When argon in an interstitial position in cubic indium arsenide (F-43m) is calculated with DFT-HSE06, the shortest Ar–In bond length, q = 0 is 2.81 Å.